First-principles data

| compound | space group | case | functional | remark | result |
|---|---|---|---|---|---|
| SrCu3Ge2 | C2/m | (100) surface, 21.3 Å film | DFT-PBEsol | - | density of states within about 0.2 eV of the Fermi level 0.458 states/eV per atom |
| Cu$_4$Sr$_2$AsSb$_3$ | P$\bar{4}$m2, #115 | neutral strontium monovacancy (VSr), 30-atom cell, chemical potentials of the pure elements | BEEF-vdW | doubtful: it includes the strain energy of another functional's geometry | formation energy 3.03 eV |